formula; space group; case; functional; remark; result; observed
Co1 Cu1 Sn4; R-3m, rhombohedral; -; r2SCAN+rVV10; -; mean atomic volume 20 Å3/atom; -
Bi2 Cl2 Mg1 Mn1 S4; C2/m, monoclinic; (0 1 0) slab, 7.7-Å-thick slab; r2SCAN+rVV10; not the ground state; net magnetization 0.5 μB per atom; -
Ge1 H3 K1; Pmn21, orthorhombic; neutral vacant hydrogen site (site 2 of 2), supercell size: 40 atoms; HISS; doubtful; calculated largest gap near EF 2.046 eV; -
Sr3InO; Pmma; neutral In vacancy, 30-atom cell, from the pure elements; SOGGA; doubtful: it includes the strain energy of another functional's geometry; formation energy E_f 1.1 eV; -
Ag1 Pd1 Sn2; P-3m1, trigonal; -; mBEEF; doubtful: it includes the strain energy of another functional's geometry; formation energy -0.3 eV per atom; -
α-GaF3; -; -; DFT-r2SCAN; -; calculated minimum direct energy gap 6.237 eV; band gap 9.8 eV
Ca1 Ir1 Sr2; Pnma, orthorhombic; iron atom occupying an iridium lattice site, 1 out of 8; PET-OMat-S (machine-learned potential); -; ΔE_sub 2.3 eV; -
4H-AgI; -; 2D sheet, thickness of 2 layers; r2SCAN+D3(BJ); -; harmonic average of the effective mass of holes over crystal directions 0.573 m₀; -
Ag1 Al1 Co2; P3m1, trigonal; (11-20) slab, 4.0-Å-thick slab; DFT-PBEsol; -; surface energy per unit area 1.8 J m-2; -
S2 Se2 Sn1 Te2 W2; -; 2D sheet; DFT (LDA); -; WF 5.1 eV; -
Ag1 Sn3 Zr5; P63/mcm, hexagonal; -; DFT (LDA); doubtful: it includes the strain energy of another functional's geometry; formation energy -0.6 eV per atom; -
Ag6 Au1 Pd1; P-6m2, hexagonal; neutral vacant silver site (site 2 of 2), supercell size: 24 atoms; r2SCAN+SOC; -; electronic DOS in a window of about ±0.4 eV centered on the Fermi energy 0.283 states/eV per atom; -